Computed values

## clean copper (111) surface, bis(ethylcyclopentadienyl)ruthenium adsorbed on a full inhibitor layer of 1,2,4-triazole (bound by triazole → C2H2N3* + ½ H2; 5.4 per nm²), 1.48 nm² cell
transition-state theory on rev-vdW-DF2//r2SCAN+rVV10 results
remark: not checked against measurements; with estimated vibrations
Arrhenius E_a for molecular desorption at 250 °C: 0.67 eV
log10(k_des/s⁻¹) for molecular desorption at 150 °C: 10.3
log10(k_des/s⁻¹) for molecular desorption at 250 °C: 11.8
log10(k_des/s⁻¹) for molecular desorption at 350 °C: 12.8

## pristine Mo(110) against GaN(0001) whose top-layer Ga atoms carry OH (75%) or H2O (25%), initial uptake of Mo(CO)6 with no inhibitor, precursor at 10 Pa
transition-state theory on r2SCAN+rVV10 (no better than guessing on published processes) results
remark: this method missed its lab check on sticking probabilities; first steps on ideal surfaces, not a film's selectivity; the slab has a lower form; this approach missed its lab check on selectivity; uptake on Mo(110) may be too high
log10 of the uptake rate ratio of Mo(110) to GaN at 150 °C: 16.0
log10 of the uptake rate ratio of Mo(110) to GaN at 250 °C: 13.7
log10 of the uptake rate ratio of Mo(110) to GaN at 350 °C: 12.1

## hydroxylated monoclinic HfO2(-111), with 2.3 terminal OH and 2.3 bridging OH per nm², inhibitor layer of (dimethylamino)trimethylsilane (bound by SiMe3(NMe2) + H* → SiC3H9* + C2H7N), 1.31 nm² cell
ωB97M-V//r2SCAN+rVV10 results
remark: r2SCAN+rVV10 missed its lab check on layers' densities and losses
saturation coverage, until sites run out or further molecules gain over 0.5 eV less than the first: 3.1 molecules per nm²

## 4H-SiC(0001) surface with each outermost Si atom capped by a single H, reaction Si-H* + Ru(PhEt)(Et-chd) → Si-Ru(PhEt)(Et-chd·H)* (Ru(PhEt)(Et-chd) = (1-ethyl-1,4-cyclohexadiene)(ethylbenzene)ruthenium), 0.98 nm² cell
rev-vdW-DF2//r2SCAN+rVV10 results
remark: not checked against measurements; on the hexagonally stacked one of this polytype's two terraces
reaction energy to the adsorbed products relative to the separated reactants (annealed surface): 0.66 eV

## pristine TiN(100), reaction 2 PC6H6O3* → PC6H6O2* + PC6H5O3* + HO* at a full inhibitor layer of phenylphosphonic acid (bound by PhPO3H2 → PC6H6O3* + ½ H2; 4.5 per nm²), 1.78 nm² cell
RPBE//r2SCAN+rVV10 results
remark: r2SCAN+rVV10 missed its lab check on layers' densities and losses; other bonds change too; the products may lie far above their lowest places
ΔE_rxn to the adsorbed products: 1.38 eV

## amorphous MoO3 with 4.1 OH per nm² (a model of molybdenum's native oxide), carrying the product of O-H* + Ru(tmm)(CO)3 → O-Ru(CO)3(tmm·H)*, reaction Ru(CO)3(tmm·H)* + H2 → RuH(CO)3* + tmm·H2, 1.46 nm² cell
HSE06-D3(BJ)//r2SCAN+rVV10 results
remark: not checked against measurements; one patch of a glass that a learned potential made
activation barrier from the adsorbed state: 1.35 eV
energy of the transition state with respect to the separated reactants: 1.13 eV
adsorbed-product state energy with respect to the isolated reactants: -0.53 eV
E(separated products) − E(separated reactants): 0.43 eV
desorption energy E_des of the gas-phase product: 0.96 eV

## bare NiSi(010), in the setting Pnma, whose b is the shortest axis, MoCl5 adsorbed on a full inhibitor layer of (dimethylamino)trimethylsilane (bound by SiMe3(NMe2) → SiC5H14N* + ½ H2; 0.9 per nm²), 1.13 nm² cell
rev-vdW-DF2//r2SCAN+rVV10 results
remark: not checked against measurements; includes a rearrangement of the surface; the slab has a lower form
adsorption energy for molecular (undissociated) adsorption, negative if favorable: -3.36 eV

## clean tungsten (110) surface, HfCl4 adsorbed on a full inhibitor layer of imidazole (bound by imidazole → C3H3N2* + ½ H2; 6.1 per nm²), less one molecule per cell,, 1.48 nm² cell
optB88-vdW//r2SCAN+rVV10 results
remark: not checked against measurements; the inhibitors move aside, over an unknown barrier
adsorption energy for molecular (undissociated) adsorption, negative if favorable: -1.27 eV

## dimerized Si(100)-(2×1) surface saturated with one Cl atom per dimer atom, reaction Cl* + HfCp(NMe2)3 → NMe2* + Hf(C5H5)Cl(NMe2)2 (HfCp(NMe2)3 = (cyclopentadienyl)tris(dimethylamido)hafnium), 1.18 nm² cell, gas at 10 Pa
transition-state theory on rev-vdW-DF2//r2SCAN+rVV10 results
remark: this method missed its lab check on sticking probabilities; a lower path may exist
lg(k_rev/s⁻¹), T = 250 °C: -6.8
log10 of the reactive sticking coefficient at 250 °C: -15.8

## amorphous Ta2O5 with 4.7 OH per nm², carrying the product of Ru(PhEt)(Et-chd) → RuC8H12* + C8H10* (and then C8H10 leaves to the gas), reaction Ru(Et-chd)* + H2 → Ru(H2)* + Et-chd (with the co-reactant's H-H bond parted), 1.27 nm² cell, gas at 10 Pa
transition-state theory on r2SCAN+rVV10 results
remark: not checked against measurements; a barrierless path may exist; a higher saddle may lie on the way; a lower path may exist; one patch of a glass that a learned potential made; the precursor's own reaction is doubtful; the slab has a lower form
log10 of the reactive sticking coefficient at 250 °C: -14.0

## model of the native oxide film on cobalt, wurtzite CoO(0001) with bridging OH at a surface density of 5.7 nm⁻², reaction [C4H9O3P]H* + Hf(NMe2)4 → [C4H9O3P]Hf(NMe2)3* + HNMe2 (Hf(NMe2)4 = tetrakis(dimethylamido)hafnium) at a full inhibitor layer of butylphosphonic acid (bound by BuPO3H2 → PC4H10O3* + H*; 2.8 per nm²), 1.40 nm² cell, gas at 10 Pa
transition-state theory on optB88-vdW//r2SCAN+rVV10 results
remark: not checked against measurements; a chelated product may be lower; a surface atom is drawn up, over an unknown barrier; an upper limit; this method nearly closes the oxide's gap; with estimated vibrations
E_a,des of the gaseous product at 250 °C (Arrhenius): 0.73 eV
lg(k_des/s⁻¹) for gaseous product desorption, T = 250 °C: 9.8

## amorphous SiO2 surface with an OH density of 4.1 nm⁻², reaction O-[C3H9Si]* + Cu(hfac)2 → O-Cu(hfac)* + [C3H9Si]hfac (Cu(hfac)2 = bis(hexafluoroacetylacetonato)copper) at a full inhibitor layer of (dimethylamino)trimethylsilane (bound by SiMe3(NMe2) + H* → SiC3H9* + C2H7N; 2.8 per nm²), less one molecule per cell,, 1.45 nm² cell, gas at 10 Pa
transition-state theory on optB88-vdW//r2SCAN+rVV10 results
remark: not checked against measurements; from a constrained structure, not a true saddle; one patch of a glass that a learned potential made; the slab has a lower form; with estimated vibrations
common logarithm of the forward reaction rate coefficient (per second, from the adsorbed state) at 250 °C: -8.9

## amorphous Al2O3 surface with an OH density of 7.2 nm⁻², reaction O-H* + MoO2Cl2 → O-MoO2Cl* + HCl at a full inhibitor layer of (dimethylamino)dimethyl(3,3,3-trifluoropropyl)silane (bound by SiMe2(C2H4CF3)(NMe2) + H* → SiC5H10F3* + C2H7N; 1.8 per nm²), less one molecule per cell,, 1.11 nm² cell, gas at 10 Pa
transition-state theory on r2SCAN+rVV10 results
remark: not checked against measurements; one patch of a glass that a learned potential made; the slab has a lower form; with estimated vibrations
Arrhenius parameter E_a for the rate constant from the adsorbed state at 400 °C: 0.86 eV
base-10 logarithm of the Arrhenius A factor for reaction from the adsorbed precursor state in s⁻¹ at 400 °C: 13.2
common logarithm of the forward reaction rate coefficient (per second, from the adsorbed state) at 400 °C: 6.8
lg(k_rev/s⁻¹), T = 400 °C: 11.1
log10 of the reactive sticking coefficient at 400 °C: -0.2

## clean rhodium (111) surface, MoOCl4 adsorbed, 0.99 nm² cell
transition-state theory on rev-vdW-DF2//r2SCAN+rVV10 results
remark: this method missed its lab check on desorption; a lower, reacted state exists; its electronic state is in doubt; r2SCAN+rVV10's magnetism here may be an artefact
Arrhenius E_a for molecular desorption at 250 °C: 3.17 eV
log10(k_des/s⁻¹) for molecular desorption at 150 °C: -20.7
log10(k_des/s⁻¹) for molecular desorption at 250 °C: -13.4
log10(k_des/s⁻¹) for molecular desorption at 350 °C: -8.5
log10(k_des/s⁻¹) for molecular desorption at 450 °C: -5.0

## a-Si3N4 slab terminated by NH2 (4.3 nm⁻²) and NH (4.3 nm⁻²), bis(cyclopentadienyl)dihydridomolybdenum adsorbed on a full inhibitor layer of acetic acid (bound by AcOH + NH2* → C2H3O2* + NH3; 4.3 per nm²), less one molecule per cell,, 1.16 nm² cell
optB88-vdW//r2SCAN+rVV10 results
remark: not checked against measurements; one patch of a glass that a learned potential made; the slab has a lower form
adsorption energy for molecular (undissociated) adsorption, negative if favorable: -1.04 eV

## clean ruthenium (0001) surface, reaction HfCl4 → HfCl3* + Cl* at a full inhibitor layer of acetone (bound by acetone → C3H5O* + ½ H2; 4.4 per nm²), less one molecule per cell,, 1.57 nm² cell
optB88-vdW//r2SCAN+rVV10 results
remark: not checked against measurements; the inhibitors move aside, over an unknown barrier
adsorbed-product state energy with respect to the isolated reactants: -1.38 eV

## Mo(110) with a (2×1) overlayer of 0.5 ML O in threefold hollow sites, reaction MoCl5 → MoCl4* + Cl* at a full inhibitor layer of butanethiol (bound by BuSH → C4H9S* + ½ H2; 5.0 per nm²), less one molecule per cell,, 1.82 nm² cell, gas at 10 Pa
transition-state theory on rev-vdW-DF2//r2SCAN+rVV10 results
remark: not checked against measurements; a product has no bond to the surface, and might desorb; an unconfirmed saddle; each molecule is taken to wait as the bound ion; the adsorbed precursor is ionized, so this holds only at about one per cell; the product can fall back, so it assumes a further step that takes 1 s; the reference layer relaxed to a lower form; with estimated vibrations
log10(r_net / s⁻¹) per site at 250 °C, competing reactions neglected: -2.8
log10(r_net / s⁻¹) per site at 400 °C, competing reactions neglected: -5.2
log10(r_net / s⁻¹) per site at 550 °C, competing reactions neglected: -6.8

## clean cobalt (0001) surface, reaction Hf(NEtMe)4 → Hf(NEtMe)3* + NEtMe* (Hf(NEtMe)4 = tetrakis(ethylmethylamido)hafnium), 1.47 nm² cell
RPBE//r2SCAN+rVV10 results
remark: r2SCAN+rVV10 missed its lab check on barriers; from a constrained structure, not a true saddle
activation barrier from the adsorbed state: -0.09 eV
energy of the transition state with respect to the separated reactants: 1.21 eV

## bare TaN(100) (cubic, distorted), ethanol adsorbed, 1.54 nm² cell
transition-state theory on rev-vdW-DF2//r2SCAN+rVV10 results
remark: not checked against measurements; a structure isn't fully relaxed; its electronic state is in doubt; the ideal slab's distortion is peculiar to this cell
Arrhenius E_a for molecular desorption at 250 °C: 0.99 eV
log10(k_des/s⁻¹) for molecular desorption at 150 °C: 5.1
log10(k_des/s⁻¹) for molecular desorption at 250 °C: 7.4
log10(k_des/s⁻¹) for molecular desorption at 350 °C: 8.9
log10(k_des/s⁻¹) for molecular desorption at 450 °C: 10.0

## amorphous WO3 with 4.1 OH per nm² (a model of tungsten's native oxide), carrying the product of MoO2(acac)2 → MoO2(acac)* + acac*, reaction MoO2(acac)* + H2 → MoHO2* + Hacac, 1.46 nm² cell
rev-vdW-DF2//r2SCAN+rVV10 results
remark: not checked against measurements; a structure isn't fully relaxed; one patch of a glass that a learned potential made; the precursor's own reaction is doubtful
E(separated products) − E(separated reactants): 1.40 eV
desorption energy E_des of the gas-phase product: 0.49 eV

## hydroxylated rutile SnO2(110), with 4.7 terminal OH and 4.7 bridging OH per nm², bis(ethylcyclopentadienyl)ruthenium adsorbed on a full inhibitor layer of (dimethylamino)trimethylsilane (bound by SiMe3(NMe2) + H* → SiC3H9* + C2H7N; 2.3 per nm²), less one molecule per cell,, 1.29 nm² cell
rev-vdW-DF2//r2SCAN+rVV10 results
remark: not checked against measurements; sensitive to the slab's thickness
adsorption energy for molecular (undissociated) adsorption, negative if favorable: -0.91 eV

## hydroxylated m-ZrO2(-111) slab carrying 4.5 bridging OH per nm², reaction O-H* + Ru(C6H6)(chd) → O-Ru(C6H6)(chd·H)* (Ru(C6H6)(chd) = (benzene)(1,3-cyclohexadiene)ruthenium), 1.33 nm² cell, gas at 10 Pa
transition-state theory on HSE06-D3(BJ)//r2SCAN+rVV10 results
remark: r2SCAN+rVV10 missed its lab check on sticking probabilities; a lower path may exist; the product can fall back, so it assumes a further step that takes 1 s; the saddle may be that of another motion; with estimated vibrations
log10(r_net / s⁻¹) per site at 150 °C, competing reactions neglected: -14.4
log10(r_net / s⁻¹) per site at 250 °C, competing reactions neglected: -14.5
log10(r_net / s⁻¹) per site at 350 °C, competing reactions neglected: -14.6
log10(r_net / s⁻¹) per site at 450 °C, competing reactions neglected: -14.7

## bare NiAl(110), reaction MoOCl4 → MoCl4* + O*, 0.92 nm² cell, gas at 10 Pa
transition-state theory on optB88-vdW//r2SCAN+rVV10 results
remark: r2SCAN+rVV10 missed its lab check on sticking probabilities; a higher saddle may lie on the way
Arrhenius parameter E_a for the rate constant from the adsorbed state at 250 °C: 0.43 eV
common logarithm of the forward reaction rate coefficient (per second, from the adsorbed state) at 250 °C: 8.3
lg(k_rev/s⁻¹), T = 250 °C: 6.9
log10 of forward reaction events per site per second at 250 °C, disregarding the reverse reaction: 4.2